{"formula": "Mg2Mn2N", "sg": "Cmmm, no. 65", "case": "Cd atom occupying a Mn lattice site (12-fold site), 1 of 12 replaced", "xc": "GGA-PBEsol", "density of states N(E) averaged over approximately E_F ± 0.4 eV [states/eV per atom]": 0.648, "spin polarization ratio near the Fermi energy [%]": -7.01, "net spin magnetic moment per cell [μB]": 3.64, "maximum spin magnetic moment on a single atom [μB]": 3.833}
{"formula": "MAX-phase Nb2GaC", "xc": "r²SCAN", "density of states N(E) averaged over approximately E_F ± 0.4 eV [states/eV per atom]": 0.383}
{"formula": "NiCuAl", "sg": "P3m1, no. 156", "xc": "RPBE", "density of states N(E) averaged over approximately E_F ± 0.4 eV [states/eV per atom]": 0.576}
{"formula": "Ga4Al2Sb3N3", "sg": "Pm", "xc": "r²SCAN", "density of states N(E) averaged over approximately E_F ± 0.4 eV [states/eV per atom]": 0.199}
{"formula": "Ag12Sn3Sb", "sg": "Pmm2, no. 25", "case": "Mg atom occupying an Ag lattice site (site 3 of 8), doped with 4.17% magnesium", "xc": "r²SCAN", "density of states N(E) averaged over approximately E_F ± 0.4 eV [states/eV per atom]": 0.238}
{"formula": "Hf5ZrN6", "sg": "C2/m, no. 12", "xc": "WC", "density of states N(E) averaged over approximately E_F ± 0.4 eV [states/eV per atom]": 0.297}
{"formula": "HfTiSiGe", "sg": "Pmmm, no. 47", "case": "Ga atom occupying a Ge lattice site, doped with 12.5% gallium", "xc": "GGA-PBEsol", "density of states N(E) averaged over approximately E_F ± 0.4 eV [states/eV per atom]": 0.589}
{"formula": "C15 HfZn2", "case": "neutral Zn on the Hf site, cell size N_atoms = 24", "xc": "r²SCAN", "density of states N(E) averaged over approximately E_F ± 0.4 eV [states/eV per atom]": 0.659}
{"formula": "NiZnAl4", "sg": "I422, no. 97", "case": "Fe atom occupying a Ni lattice site, 1 of 4 replaced", "xc": "LDA", "density of states N(E) averaged over approximately E_F ± 0.4 eV [states/eV per atom]": 0.403}
{"formula": "Ti2CN", "sg": "R-3m", "case": "O substituting for C, 1 in 7", "xc": "GGA-PBEsol", "density of states N(E) averaged over approximately E_F ± 0.4 eV [states/eV per atom]": 0.325}
{"formula": "AgAl", "sg": "P-6m2, no. 187", "case": "Si atom occupying an Al lattice site, biaxial ε_∥ = -0.8% on (0001), 8.33% Si", "xc": "PBE+D4", "density of states N(E) averaged over approximately E_F ± 0.4 eV [states/eV per atom]": 0.272}
{"formula": "Hf3ZrN4", "sg": "P4/mmm", "case": "C substituting for N (next to 2 Hf and 4 Zr), 1 in 16", "xc": "TPSS", "density of states N(E) averaged over approximately E_F ± 0.4 eV [states/eV per atom]": 0.297}
{"formula": "InTe", "sg": "I4/mmm", "case": "P substituting for Te, under +1% of biaxial strain in the (001) plane, 6.25% P", "xc": "GGA-PBE", "density of states N(E) averaged over approximately E_F ± 0.4 eV [states/eV per atom]": 0.401}
{"formula": "LaRh2B2C", "sg": "I4/mmm, no. 139", "xc": "GGA-PBE", "density of states N(E) averaged over approximately E_F ± 0.4 eV [states/eV per atom]": 0.374}
{"formula": "TiRe2", "sg": "P63/mmc", "xc": "AM05", "density of states N(E) averaged over approximately E_F ± 0.4 eV [states/eV per atom]": 1.115}
{"formula": "Pd", "sg": "Fm-3m", "case": "Cu substituting for Pd, 12.5% Cu", "xc": "GGA-PBEsol", "density of states N(E) averaged over approximately E_F ± 0.4 eV [states/eV per atom]": 1.288}
{"formula": "Fe3Co2Pt", "sg": "Cmmm, no. 65", "xc": "GGA-PBEsol", "density of states N(E) averaged over approximately E_F ± 0.4 eV [states/eV per atom]": 1.157, "spin polarization ratio near the Fermi energy [%]": -33.02, "maximum spin magnetic moment on a single atom [μB]": 2.557}
{"formula": "Ga3AsSb2", "sg": "P3m1", "case": "Se substituting for As, 1 in 4", "xc": "revPBE", "density of states N(E) averaged over approximately E_F ± 0.4 eV [states/eV per atom]": 0.117}
{"formula": "Ta2VC3", "sg": "P-3m1, no. 164", "case": "neutral C vacancy (next to 3 Ta and 3 V), cell size N_atoms = 24", "xc": "GGA-PBE", "density of states N(E) averaged over approximately E_F ± 0.4 eV [states/eV per atom]": 0.419}
{"formula": "ZrSnTe", "sg": "P4/nmm, no. 129", "case": "neutral Sn vacancy, cell size N_atoms = 24", "xc": "LDA", "remark": "doubtful", "density of states N(E) averaged over approximately E_F ± 0.4 eV [states/eV per atom]": 0.375}
{"formula": "Li6PtPb2", "sg": "P-62m, no. 189", "case": "Sb atom occupying a Pb lattice site, 1 of 6 replaced", "xc": "GGA-PBE", "density of states N(E) averaged over approximately E_F ± 0.4 eV [states/eV per atom]": 0.261}
{"formula": "MoWPt4NiSi5", "sg": "Pm", "xc": "r²SCAN", "density of states N(E) averaged over approximately E_F ± 0.4 eV [states/eV per atom]": 0.405, "enthalpy of mixing ΔH_mix from the Pm end members Mo2Pt4NiSi5 and W2Pt4NiSi5 [meV per atom]": -4.084}
{"formula": "SnSeTe", "case": "sheet", "xc": "r²SCAN", "density of states N(E) averaged over approximately E_F ± 0.4 eV [states/eV per atom]": 0.280}
{"formula": "IrPt2Ni5Si8", "sg": "Pm, no. 6", "xc": "r²SCAN", "density of states N(E) averaged over approximately E_F ± 0.4 eV [states/eV per atom]": 0.248}